According to transition-state theory on RPBE//r2SCAN+rVV10, the etch step (*Si)2Si(OH)2 + H2O(g) + H2O(g) → (*Si)Si(OH)3 + *SiH + H2O(g) (H2O breaking the Si-Si back bond, with a second H2O as the proton's relay; once the site has reacted with 1 H2O) on Si(100)-(2×1), with one H on each dimer atom (1.18 nm² cell) (remark: r2SCAN+rVV10 missed its lab check on barriers) has a log10 of the surface reaction rate constant in s⁻¹ at 25 °C, from the adsorbed state of -18.4 and a log10 of the surface reaction rate constant in s⁻¹ at 250 °C, from the adsorbed state of -5.8.
According to transition-state theory on HSE06-D3(BJ)//r2SCAN+rVV10 with a ωB97M-V cluster correction, the reaction GeCl4(g) → GeCl3* + Cl* (dissociative adsorption; GeCl3 goes to the Ge atom and Cl to the Si atom) at the two atoms of one dimer (bare Si and bare Ge) on hydrogen-passivated (2×1) reconstruction of the silicon (001) surface, outside the reaction site (2.36 nm² slab cell) (remark: r2SCAN+rVV10 missed its lab check on barriers) has a log10 of the surface reaction rate constant in s⁻¹, starting from the adsorbed state, at 800 °C of 11.4 and a log10 of the surface reaction rate constant in s⁻¹, starting from the adsorbed state, at 1000 °C of 11.6.
At the transition-state theory on rev-vdW-DF2//r2SCAN+rVV10 level, the reaction O-AlEt2* + H2O + H2O → O-AlEt(OH)* + C2H6 + H2O (co-reactant's ligand exchange; following O-H* + AlEt3 → O-AlEt2* + C2H6; the grafted Al is bonded to one O and one OH of the surface) on alpha-cristobalite SiO2 (101) surface, single silanol coverage 4.9 /nm² (1.63 nm² slab cell) (remark: r2SCAN+rVV10 missed its lab check on barriers) shows a log10 of the surface reaction rate constant in s⁻¹, starting from the adsorbed state, at 100 °C of 4.6, a log10 of the surface reaction rate constant in s⁻¹, starting from the adsorbed state, at 200 °C of 6.1, a log10 of the surface reaction rate constant in s⁻¹, starting from the adsorbed state, at 300 °C of 7.1 and a log10 of the surface reaction rate constant in s⁻¹, starting from the adsorbed state, at 400 °C of 7.8.